First-principles data

According to PBEsol, CsBiSSe (space group R3m) has a second-order elastic constant C44 of 24.29 GPa, a polycrystalline Poisson's ratio ν (Hill average) of 0.268, a longitudinal acoustic velocity (polycrystalline average) of 3.296 km/s, an aggregate shear-wave velocity VS of 1.854 km/s and an elastic-constant Debye temperature TD of 194.9 K.